Computed values

## alpha-dibismuth trimolybdenum dodecaoxide
DFT-r2SCAN results
electron effective mass along a direction 2° from [100]: 1.5 m0
effective electron mass in the b direction: 3.0 m0
electron mass 2° off the ab-plane normal: 8.1 m0

## AgNiSe2 (space group P63/mmc)
DFT-r2SCAN results
optical reflectivity R at 450 nm: 41 %
optical reflectivity R at 550 nm: 41 %
optical reflectivity R at 633 nm: 38 %
optical reflectivity R at 650 nm: 35 %

## tetragonal Ni14VSb (space group P4/mmm)
DFT-r2SCAN results
net magnetic moment μ: 0.4 μ_B/atom

## orthorhombic Rh5Zr2Hf (space group Pbam)
DFT-r2SCAN results
EFG V_zz (Hf): 9.45 ×10²¹ V/m²
asymmetry parameter η of the Hf EFG tensor: 0.46
abs(C_Q) for Hf: 770 MHz
highest pure quadrupole resonance frequency of hafnium: 161 MHz
EFG V_zz (Zr): -1.16 ×10²¹ V/m²
asymmetry parameter η of the Zr EFG tensor: 0.70

## monoclinic La6PS5 (space group C2/m)
r2SCAN+rVV10 results
theoretical energy band gap: 0.0 eV

## Cs2Rb2RuO4 (space group C2/m)
DFT-r2SCAN results
electron effective mass m_n* (density of states): 7.8 m0
effective density of states at the conduction band edge at 300 K: 5.4e+20 cm^-3
gap to the next-higher conduction band in the same spin channel: 0.67 eV
hole effective mass: 20 m0
hole DOS mass m_dh: 12 m0
VB effective density of states at 300 K: 1.1e+21 cm^-3

## tetragonal Mg3Y2Sr (space group P4/mmm)
DFT-r2SCAN results
enthalpy of formation: -0.1 eV atom⁻¹

## monoclinic Al2HgBr8 (space group C2/m)
DFT-HSE06 results
theoretical energy band gap: 3.2 eV

## tetragonal Ni4Zr3Sb2As2 (space group I-42m)
DFT-r2SCAN results
VB1–VB2 splitting: 0.00 eV

## orthorhombic SnSr7N6 (space group Pbcn)
r2SCAN shifted to the HSE06 gap results
static refractive index n(0): 2.39
high-frequency dielectric constant: 5.73
refractive index n (λ = 589 nm): 2.64
long-wavelength birefringence: 0.012
birefringence at 589 nm: 0.009
direct absorption edge (α = 1 μm⁻¹): 2.25 eV

## SrFeRuGe2 (space group I-4m2)
DFT-r2SCAN results
ε_2 at 0.5 eV excluding the intraband (Drude) term: 13
ε_2 at 0.75 eV excluding the intraband (Drude) term: 18
ε_2 at 1 eV excluding the intraband (Drude) term: 21
ε_2 at 1.25 eV excluding the intraband (Drude) term: 22
ε_2 at 1.5 eV excluding the intraband (Drude) term: 22
ε_2 at 2 eV excluding the intraband (Drude) term: 16

## triclinic V2CaO4 (space group P1)
DFT-HSE06 results
theoretical minimum direct band gap: 2.17 eV
lab value: V2CaO4 (calcium ferrite type, Pnma): optical gap = 0.07 eV (polycrystal, optical conductivity)

## monoclinic RbSe2IO8 (space group C2/m)
DFT-r2SCAN results
EFG V_zz (I): -212 ×10²¹ V/m²
asymmetry parameter η of the I EFG tensor: 0.06
abs(C_Q) for I: 3527 MHz
highest pure quadrupole resonance frequency of iodine: 1057 MHz

## monoclinic ZnMgRbBr5 (space group C2/c)
r2SCAN+rVV10 results
closest Zn–Br contact distance: 2.40 Å
closest Mg–Br contact distance: 2.55 Å
closest Rb–Br contact distance: 3.32 Å

## tetragonal Cu5PtNi2 (space group I4/mmm)
DFT-r2SCAN results
absorption cross section per unit volume of a small sphere in water from 400 to 700 nm: 18 μm²/μm³
absorption cross section per unit volume of a small sphere in water from 700 to 1350 nm: 4.3 μm²/μm³

## tetragonal IrRh4Mg5 (space group P4/mmm)
DFT-r2SCAN results
shear modulus of elasticity: 67.9 GPa
elastic modulus: 174 GPa
Poisson's coefficient ν: 0.28
theoretical density: 8.16 g/cc
B: 134 GPa
universal anisotropy index A^U: 0.34

## orthorhombic Sn2Sr3Ba (space group Pmc21)
DFT-r2SCAN results
band gap pressure coefficient: -33.4 meV/GPa
theoretical ∂E_g/∂(ln V): 0.87 eV
theoretical logarithmic volume derivative of the minimum direct bandgap: 0.87 eV
B: 26.0 GPa

## monoclinic Ca2ZnB2O6 (space group C2/m)
r2SCAN + SOC results
VB spin splitting: 0.00 meV
valence-band spin-splitting coefficient α: 0.00 eV Å
spin splitting of the conduction band: 0.00 meV
spin-splitting coefficient α for conduction electrons: 0.00 eV Å

## monoclinic C4H6NiO6 (space group P21/c)
r2SCAN+U+rVV10 results
C44: 37.8 GPa
C55: 25.8 GPa
C66: 11.6 GPa
C15: 18.6 GPa
C25: -5.8 GPa
C35: 6.0 GPa

## rhombohedral Ir3Sc2Si (space group R-3m)
DFT-r2SCAN results
mean Sc Bader volume: 10.4 Å3
mean Ir Bader volume: 21.4 Å3
mean Si Bader volume: 10.5 Å3

## hexagonal In3Mg6Ca2 (space group P-62m)
DFT-r2SCAN results
color coordinate L*: 84
CIELAB red-green coordinate a*: 0.00
b*: 0.00
colour coordinate C* (CIELAB): 0.00

## monoclinic C8H2CdCl2O4 (space group P21/c)
r2SCAN + SOC results
VB spin splitting: 0.00 meV
valence-band spin-splitting coefficient α: 0.00 eV Å
spin splitting of the conduction band: 0.00 meV
spin-splitting coefficient α for conduction electrons: 0.00 eV Å

## hexagonal Nb3InS6 (space group P63/mcm)
DFT-r2SCAN results
reflection dip wavelength λ_dip: 720 nm
reflectance R(λ_dip): 27 %

## Cs3Hg2F9 (space group P-3m1)
DFT-r2SCAN results
mean Cs Bader volume: 34.3 Å3
mean Hg Bader volume: 15.4 Å3
mean F Bader volume: 16.2 Å3